DFT results

N substituting for O near the a-HfO2/a-InGaZn4O7 interface, a-InGaZn4O7 side of interface 1, d = 0.5 Å
functional: TASK
remark: one site in one model; a metastable level in HSE06; the glass itself may hold the carrier; the defect moves or rebonds away from this site; the same calculation in HSE06 missed its lab check
transition level above valence band of amorphous InGaZn4O7 (+4/+3): 0.46 eV